Computed values

Compound; Space group; Case; Functional; Remark; Defect formation energy [eV]
La-Y-Sc compound La₂YSc; Cm, No. 8; neutral vacancy on the Y sublattice, 36-atom cell, from the pure elements; r²SCAN; doubtful: it includes the strain energy of another functional's geometry; 1.3
Ba-Pt-Ga compound Ba₂Pt₅Ga₄; Fmmm, No. 69; neutral vacancy on the Pt sublattice (site 2 of 3), 33-atom cell, from the pure elements; SOGGA; doubtful: it includes the strain energy of another functional's geometry; 1.7
AlN (aluminum nitride); R3m, No. 160; neutral vacancy on the Al sublattice (site 1 of 5), 70-atom cell, N-rich; r²SCAN; -; 6.3
CdZn4S5; Cm; neutral Cd interstitial, 30-atom cell, from the pure elements; PBEsol; -; 3.7
Ge8S3SeTe4; P1; neutral Te vacancy (site 3 of 4), 32-atom cell, from the pure elements; PET-MAD-S 1.6 (machine-learned potential); doubtful: it relaxed to a cell whose proportions differ from the given one's by over 8%; 1.7
magnesium cadmium zinc oxide MgCdZnO₃; C2/m, No. 12; neutral Zn antisite on the Cd site, 36-atom cell, from the pure elements; HSE06; -; -0.8
Zr4C2SbAs; P-6m2; neutral Zr-on-As antisite, 32-atom cell, from the pure elements; MS0; doubtful: it includes the strain energy of another functional's geometry; 4.2
potassium tantalum iron oxide K₃Ta₂FeO₉; P-3m1, No. 164; neutral vacancy on the Ta sublattice, 30-atom cell, from the pure elements; r²SCAN; -; 16.2
GaAl₂P₂Sb; Cm, No. 8; neutral P antisite on the Sb site, 54-atom cell, from the pure elements; PET-MAD-S 1.6 (machine-learned potential); -; -0.8
HgZn3Se3Te; P3m1; neutral O interstitial, 32-atom cell, from the pure elements; HSE06; doubtful: it includes the strain energy of another functional's geometry; 0.9
ZrNbCAs; P-3m1, No. 164; neutral As antisite on the C site (next to 6 Nb), 32-atom cell, from the pure elements; PBEsol; -; 1.8
hafnium titanium carbide Hf₇TiC₈; C2/m, No. 12; neutral Ti antisite on the Hf site (site 1 of 4), 32-atom cell, from the pure elements; r²SCAN; -; 0.5
Mg7YZn5; Cm; neutral Mg vacancy (next to 6 Mg, 2 Y and 4 Zn), 26-atom cell, from the pure elements; SevenNet-0 (machine-learned potential); -; 0.3
lithium strontium silver oxide LiSr₂AgO₄; P4/mmm, No. 123; neutral Ag antisite on the Li site, 32-atom cell, from the pure elements; r²SCAN; -; 3.2
Ti-V-Sn compound TiV₅Sn₂; P-4m2, No. 115; neutral vacancy on the vanadium sublattice (next to 2 Ti), 32-atom cell, from the pure elements; HSE06; doubtful: it includes the strain energy of another functional's geometry; 1.1
magnesium cadmium telluride Mg₃Cd₅Te₈; Pm, No. 6; neutral vacancy on the Mg sublattice (site 1 of 3), 32-atom cell, from the pure elements; SevenNet-0 (machine-learned potential); -; 2.3